Computed values

HSE06 on r²SCAN geometries predicts that a Ga atom (bonded to 4 O; 2.97 Å from the defect) at interstitial H (charge +1; as a hydroxyl; nearest metals Ga at 2.4 Å, Zn at 2.5 Å, Zn at 2.7 Å, Zn at 2.8 Å and Ga at 3.0 Å) in amorphous InGaZnO4 (remark: such values missed their lab check; a learned potential made the glass) has a nuclear quadrupole coupling constant C_Q of ⁷¹Ga of 14.4 MHz.
r²SCAN gives a Ga atom (neighbours O at 1.78, 1.80 and 1.85 Å; H at 1.78 Å; nearest metal Zn at 3.04 Å; 1.78 Å from the defect) at an O vacancy holding one H (charge -1; as H on metal; the missing O was bonded to 1 Ga and 3 Zn; nearest metals Ga at 1.8 Å, Zn at 1.9 Å, Zn at 2.2 Å, Zn at 2.6 Å and Zn at 3.3 Å) in amorphous oxide with a metal composition of In:Ga:Zn = 1:3:6 (remark: such values missed their lab check; a learned potential made the glass; metals trap two of the electrons, and in HSE06 such forms are almost never as stable as charge +1) a nuclear quadrupole coupling constant C_Q of ⁷¹Ga of 27.5 MHz and a quadrupolar asymmetry of 0.84.
LAK on r²SCAN geometries predicts that a Ga atom (neighbours O at 1.86, 1.92 and 1.94 Å; H at 1.54 Å; nearest metal Ga at 3.16 Å; 1.54 Å from the defect) at an O vacancy holding one H (charge +1; as H on metal; the missing O was bonded to 3 Ga; nearest metals Ga at 1.7 Å, Ga at 2.5 Å, Ga at 2.6 Å, Ga at 3.6 Å and Ga at 3.6 Å) in amorphous Ga2O3 (remark: such values missed their lab check; a learned potential made the glass; includes a lasting rearrangement of the glass) has a nuclear quadrupole coupling constant C_Q of ⁷¹Ga of -30.4 MHz and a quadrupolar asymmetry of 0.53.
r²SCAN predicts that a Ga atom (bonded to 4 O; 3.40 Å from the defect) at an O vacancy (charge +2; the missing O was bonded to 1 In and 2 Ga; nearest metals In at 2.2 Å, Ga at 3.0 Å, Ga at 3.0 Å, Zn at 3.1 Å and Ga at 3.4 Å) in amorphous oxide with a metal composition of In:Ga:Zn = 1:1:2 (remark: such values missed their lab check; a learned potential made the glass) has a nuclear quadrupole coupling constant C_Q of ⁷¹Ga of 6.0 MHz and a quadrupolar asymmetry of 0.62.